Calculations on Mg$_{4}$Zr$_{3}$TiO$_{12}$ [#2] with DFT-LDA (remark: doubtful: it includes the strain energy of another functional's geometry) yield a formation energy referenced to the Pnma phases of MgTiO$_{3}$ and MgZrO$_{3}$ of 9.829 meV per atom. With HISS, we obtain for a (11$\bar{2}$0)-oriented MgZn$_{3}$Se$_{3}$Te surface [#156] (10.3 Å film) an EA of 3.3 eV. With GAM, we obtain for TaW [#2] a DOS within ~0.4 eV of E$_{F}$ of 0.751 states/eV per atom. With r²SCAN, we obtain for Na$_{2}$Mn$_{3}$Cl$_{8}$ [#166] a unit-cell edge length a of 7.416 Å and a c-axis length of 19.55 Å. In experiments on it, a = 7.456, c = 19.591 Å (powder, 300 K, X-ray and neutron diffraction).